DFT results

Task: estimate the r²SCAN+rVV10 result for the reaction Ca-O + H2 → Ca-H + H-O of one molecule with one Ca-O bond in amorphous phase of CaMgSi2O6 (at one 2.31 Å bond picked for a low transition state, with the attacked Ca bonded to 6 O, and the leaving O to 1 Si and 2 Ca at angles of 108° and 132° to the bond, at the transition state) (remark: a learned potential made the glass; other bonds change too; the attacked bond doesn't fully break).
Answer: Bader charge of the attacked Ca 1.64 e, Bader charge of the leaving O -1.53 e, Bader charge of the molecule's attacking H -0.73 e and Bader charge of the transferred H 0.67 e